Q: What does HSE06+D3 give for an isolated sheet of HgNO3I [Pnma] (2-layer stack)?
A: The nearest-neighbor distance averaged over all atoms is 1.712 angstrom, the thickness d from the bottommost to the topmost atom is 10.12 angstrom and the average interlayer distance d is 6.368 angstrom.

Q: What does r²SCAN give for Zn_Cu (5-fold site) in Sr2Cu3InSn4 [P-4m2] (site fraction 1/12)?
A: The ΔE_sub is -0.04 eV.

Q: What does LDA give for an isolated sheet of TaWS3Se [Pm] (1-layer slab)?
A: The DOS near EF (about ±0.2 eV) is 0.408 states/eV per atom.

Task: estimate the HSE12 result for the (11-20) surface of Sr2SbBr [R-3m] (7.1 Å film).
Answer: computed band gap 1.05 eV